First-principles data

crystal  space group  case  functional  result
Sc4Si5Ge3  Cm  -  DFT (r2SCAN)  density of states within about 0.4 eV of the Fermi level 0.385 states/eV per atom
orthorhombic vanadium monotelluride  Cmcm  (001) in-plane biaxial strain of -1%  PBEsol+U  largest spin moment on one atom 2.484 μB
monoclinic Pb2HgSnTe4  P2/m  -  DFT (PBEsol)  bulk modulus 47 GPa
Na2TlNbO4  I-42m  -1% biaxial strain in the (110) plane  DFT (LDA)  volume 15.4 Å³/atom
V2Se3SH2  Cm  -  r2SCAN+D3(BJ)  hole mass (harmonic mean over directions) 1.750 m_e; energy relative to the Pm order -0.717 meV/atom
orthorhombic GaAl2BP4  Imm2  -  DFT (PBEsol)  volume 18.0 Å³/atom
Al5As2Sb3  R-3m  -  PET-OMAD-S (machine-learned potential)  shear modulus (Hill average) 30.35 GPa; Young's modulus (Hill average) 79.12 GPa; elastic constant C11 108.4 GPa; elastic constant C12 41.81 GPa; elastic constant C13 49.95 GPa; elastic constant C33 104.1 GPa
orthorhombic Ru2Ni  Pnma  -  MACE-MPA-0 (machine-learned potential)  volume 13.0 Å³/atom